[r²SCAN] Ca-Nb-Ir-Zn compound CaNbIr2Zn (F222): volume per atom = 19.1 Å3/atom
[PET-OMat-S+D3(BJ) (machine-learned potential)] WMoS2Te2 (Pm): volume per atom = 20.5 Å3/atom
[PET-MAD-S 1.6 (machine-learned potential)] Sc3RuGa2AlZn2 (Amm2): volume per atom = 17.2 Å3/atom
[r²SCAN] hafnium tin nitride (Hf2SnN4) (Cmcm): volume per atom = 12.1 Å3/atom
[GGA-PBEsol] ordered In0.2Ga0.8P (R3m): volume per atom = 21.1 Å3/atom
[r²SCAN] GeSiCSn (C2): volume per atom = 17.9 Å3/atom
[GGA-PBEsol] ordered Cr3Sn0.5Si0.5 (Pm-3): volume per atom = 12.3 Å3/atom
[GGA-PBEsol] Mn-Co-Ga compound MnCo5Ga4 (P4/mmm): volume per atom = 11.4 Å3/atom
[r²SCAN+SOC] Hf2TiN (Immm): volume per atom = 16.2 Å3/atom
[SevenNet-0 (machine-learned potential)] V-Pd-Au compound V2Pd3Au3 (Fmmm): volume per atom = 16.0 Å3/atom
[GGA-PBEsol] lutetium scandium hafnium nitride (Lu5ScHf2N8) (Immm): volume per atom = 12.3 Å3/atom
[r²SCAN+rVV10] Sc7Co2S2 (Imm2): volume per atom = 18.2 Å3/atom